DFT results

Formula; Space group; Theory; Mass enhancement by the Gutzwiller approximation; Electronic heat capacity coefficient γ by the Gutzwiller approximation, per formula unit [mJ/(mol K²)]; Root-mean-square local moment along one axis by the Gutzwiller approximation, on the most magnetic site [μB]
YNi₄Sn; F4̄3m; PBEsol+Gutzwiller; 1.07; 10.4; 0.83